Computed values

With PBEsol, we obtain for ordered Cs0.5Rb0.5ZnSb (P-3m1, trigonal) a formation enthalpy of -0.36 eV per atom. With r2SCAN, we obtain for VZnAlGa (I-4m2, tetragonal) (1:1 superlattice) an average DOS within approximately ±0.4 eV of the Fermi level of 0.546 states/eV per atom. Calculations on Nb3TaTiMo2 (R-3m, rhombohedral) (2:2 superlattice) with r2SCAN yield a formation enthalpy of -0.08 eV per atom. With MACE-MPA-0 (machine-learned potential), we obtain for La2ZrTiSi2 (P-4m2) an elastic stiffness coefficient c44 of 15.15 GPa, an isotropic Poisson ratio (VRH) of 0.316, a longitudinal wave speed cL in a polycrystal of 3.937 km/s, a polycrystalline shear wave velocity of 2.044 km/s and a Debye temperature derived from elastic moduli of 239.0 K. With OFR2, we obtain for Sr2Ag2AsBi (P3m1, trigonal) a reflectivity R(λ = 589 nm) of 50.96 %, a refractive index at a wavelength of 589 nm of 5.110, an imaginary part of the refractive index at 589 nm of 2.085, a refractive index at a wavelength of 193 nm of 1.389 and an imaginary part of the refractive index at 193 nm of 1.820. With HSE06, we obtain for HfZrCS (P-6m2) an average DOS within approximately ±0.4 eV of the Fermi level of 0.177 states/eV per atom. With PBEsol, we obtain for LaAgIn3 (I4mm, tetragonal) an elastic stiffness coefficient c33 of 105.2 GPa, an elastic stiffness coefficient c44 of 33.65 GPa, an ω_max(Γ) of the simulation cell of 199.4 cm⁻¹, an isotropic Poisson ratio (VRH) of 0.323, a longitudinal wave speed cL in a polycrystal of 3.631 km/s and a polycrystalline shear wave velocity of 1.855 km/s. Calculations on MnS2 (manganese disulfide) (P-3m1, trigonal) with rev-vdW-DF2 yield a magnetic moment of 0.94 μ_B/atom. With MS2, we obtain for Rh2PtTi2Al2 (P2_1/m, monoclinic) (2:2 superlattice) (remark: doubtful: it includes the strain energy of another functional's geometry) a formation enthalpy of -0.81 eV per atom. With PET-MAD-S 1.6 (machine-learned potential), we obtain for Hf6GeBi2 (P-6, hexagonal) a compression modulus of 109 GPa. Calculations on Fe2CoNi4W (P4/mmm, tetragonal) (1:1 superlattice) with LDA yield an average DOS within approximately ±0.4 eV of the Fermi level of 1.050 states/eV per atom, a spin polarization near the Fermi level of -41.72 % and a max. atomic spin moment ms of 2.461 Bohr magnetons. With PET-OMat-S (machine-learned potential), we obtain for D019 MoIr3 a formation enthalpy of -0.36 eV per atom.